Calculated properties

a free-standing (112) film of 8 cation layers cut from tetragonal (P42/nmc) Hf0.5Zr0.5O2, indexed on a 3.6 × 3.6 × 5.2 Å cell, Hf and Zr in alternate planes, with 3 H2O taken up on each face per 37 Å² cell | r2SCAN+rVV10 (remark: not checked against measurements; it may have no barrier to the lower form; only metastable) | formation energy relative to monoclinic P21/c bulk and gas-phase H2O at 0 K: 26.7 meV per cation | excess energy over the most stable geometry identified for the same slab: 79 meV per cation
substrate-free ZrO2 film 8 cation layers thick, cut parallel to the (011) plane of the monoclinic P21/c crystal, after adsorption of 1 H2O per 38 Å² on each of the two surfaces | r2SCAN on r2SCAN+rVV10 geometries (remark: not checked against measurements) | formation energy relative to monoclinic P21/c bulk and gas-phase H2O at 0 K: 205.1 meV per cation
free-standing (100) slab of tetragonal (P42/nmc) HfO2 with 8 cation layers, reference cell for hkl: 3.6 × 3.6 × 5.2 Å, adsorbate loading per face: 1 H2O per 37 Å² | r2SCAN on r2SCAN+rVV10 geometries (remark: not checked against measurements; it may have no barrier to the lower form; only metastable) | formation energy relative to monoclinic P21/c bulk and gas-phase H2O at 0 K: 355.8 meV per cation